DFT results

According to r²SCAN, CaLa<sub>2</sub>RuO<sub>6</sub> in No. 14 has a lattice constant a of 5.692 Å, a lattice constant b of 5.904 Å and a lattice constant c of 9.856 Å.

According to r²SCAN, Li<sub>Zn</sub> in CaAu<sub>2</sub>AgZn<sub>2</sub> in No. 164 (1 of 12 replaced) has a lattice constant a of 4.459 Å, a lattice constant c of 6.673 Å, a mean distance from the doped site to its 7 nearest neighbours of 2.694 Å and a change in volume per atom of 0.153 %.

At the r²SCAN level, Cl<sub>N</sub> (site 2 of 3) in Hf<sub>3</sub>Zr<sub>4</sub>N<sub>7</sub> in No. 146 (1 of 14 replaced) shows a lattice constant a of 8.632 Å, a lattice constant c of 7.997 Å, a mean distance from the doped site to its 6 nearest neighbours of 2.542 Å and a change in volume per atom of 3.537 %.

According to r²SCAN, YFePd<sub>6</sub> in No. 123 has a lattice constant a of 3.999 Å and a lattice constant c of 7.908 Å.

At the r²SCAN level, Pb<sub>Al</sub> in GaAl<sub>2</sub>P<sub>2</sub>As in No. 119 (25% Pb-doped) shows a lattice constant a of 3.994 Å, a lattice constant c of 17.07 Å, a mean distance from the doped site to its 4 nearest neighbours of 2.720 Å and a change in volume per atom of 6.915 %.

According to r²SCAN, Mg<sub>Sb</sub> in LiCu<sub>2</sub>SbSe<sub>4</sub> in No. 121 (1 of 4 replaced) has a lattice constant a of 5.688 Å, a lattice constant c of 11.47 Å, a mean distance from the doped site to its 4 nearest neighbours of 2.548 Å and a change in volume per atom of -1.317 %.

At the r²SCAN level, Ta<sub>4</sub>NbMo<sub>3</sub> in No. 47 shows a lattice constant a of 3.236 Å, a lattice constant b of 4.580 Å and a lattice constant c of 9.158 Å.

At the r²SCAN level, In<sub>2</sub>Al<sub>2</sub>PAs<sub>3</sub> in No. 115 shows a lattice constant a of 4.123 Å, a lattice constant c of 11.70 Å, a density of 4.502 g/cm³, a mean distance to the nearest neighbour of 2.500 Å and a mean distance from P to its 4 nearest neighbours of 2.548 Å.

At the r2SCAN+D3(BJ) level, VSn<sub>2</sub>Se<sub>6</sub> in No. 148 (remark: not the ground state; doubtful) shows a lattice constant a of 6.552 Å, a lattice constant c of 17.57 Å, a density of 5.814 g/cm³, a mean distance to the nearest neighbour of 2.550 Å and a mean spacing of the layers of 5.856 Å.

According to r²SCAN, In5AlAs6 in P31m has a lattice constant a of 7.371 Å and a lattice constant c of 6.996 Å.

At the r²SCAN level, Cd substituting for Mg in MgYNiCu in F-43m (1 in 8) shows a lattice constant a of 6.529 Å, a mean distance from the doped site to its 8 nearest neighbours of 2.857 Å and a change in volume per atom of 0.026 %.

According to r²SCAN, Lu<sub>Ti</sub> (3-fold site) in ε-TiO (1 of 18 replaced) has a lattice constant a of 5.006 Å, a lattice constant c of 2.879 Å, a mean distance from the doped site to its 3 nearest neighbours of 2.095 Å and a change in volume per atom of 1.528 %.

According to r²SCAN, ScZr<sub>3</sub>Zn<sub>8</sub> in No. 156 has a lattice constant a of 5.229 Å and a lattice constant c of 8.353 Å.

According to r²SCAN, S substituting for P (4-fold site) in Ca2AgZn2P3 in P63/mmc (1 in 18) has a lattice constant a of 4.177 Å, a lattice constant c of 21.14 Å, a mean distance from the doped site to its 4 nearest neighbours of 2.662 Å and a change in volume per atom of 0.126 %.

According to r²SCAN, Ru substituting for Si in Hf5Si3 in P63/mcm (1 in 12) has a lattice constant a of 7.860 Å, a lattice constant c of 5.516 Å, a mean distance from the doped site to its 11 nearest neighbours of 2.857 Å and a change in volume per atom of 0.506 %.

At the r²SCAN level, Ge<sub>As</sub> (site 4 of 4) in BiAs<sub>2</sub>S<sub>4</sub> in No. 1 (1 of 8 replaced) shows a lattice constant a of 7.242 Å, a lattice constant b of 7.315 Å, a lattice constant c of 8.085 Å and a change in volume per atom of -0.703 %.

At the r²SCAN level, CaMgIn in No. 139 shows a lattice constant a of 4.565 Å and a lattice constant c of 16.23 Å.

According to r²SCAN, Hf<sub>4</sub>GaGeB<sub>2</sub> in No. 38 has a lattice constant a of 13.88 Å, a lattice constant b of 3.389 Å, a lattice constant c of 5.868 Å, a density of 10.56 g/cm³, a mean distance to the nearest neighbour of 2.491 Å and a mean distance from Ga to its 6 nearest neighbours of 2.976 Å.

According to r2SCAN+D3(BJ), SnW<sub>2</sub>MoS<sub>8</sub> in No. 187 has a lattice constant a of 3.269 Å and a lattice constant c of 24.65 Å.

According to GGA-PBEsol, La substituting for U in UNi2 in P63/mmc (1 in 12) has a lattice constant a of 4.857 Å, a lattice constant c of 8.173 Å, a mean distance from the doped site to its 16 nearest neighbours of 2.962 Å and a change in volume per atom of 1.251 %.

According to r²SCAN, Ge<sub>C</sub> in tetragonal YC<sub>2</sub> in No. 139 (1 of 16 replaced) has a lattice constant a of 3.688 Å, a lattice constant c of 6.350 Å, a mean distance from the doped site to its nearest neighbour of 1.805 Å and a change in volume per atom of 3.389 %.

At the r2SCAN+D3(BJ) level, Ta substituting for As in beta-As2Te3 in R-3m (1 in 14) shows a lattice constant a of 4.059 Å, a mean distance from the doped site to its 6 nearest neighbours of 2.794 Å and a change in volume per atom of 0.132 %.

According to r²SCAN, As<sub>Se</sub> in HgGa<sub>2</sub>S<sub>2</sub>Se<sub>2</sub> in No. 5 (10% As-doped) has a lattice constant a of 7.937 Å, a lattice constant b of 10.57 Å, a lattice constant c of 5.663 Å, a mean distance from the doped site to its 3 nearest neighbours of 2.468 Å and a change in volume per atom of 0.529 %.

At the r²SCAN level, Ca<sub>Lu</sub> in Lu<sub>2</sub>Sn<sub>2</sub>O<sub>7</sub> in No. 227 (1 of 8 replaced) shows a lattice constant a of 10.32 Å, a mean distance from the doped site to its 8 nearest neighbours of 2.493 Å and a change in volume per atom of 0.671 %.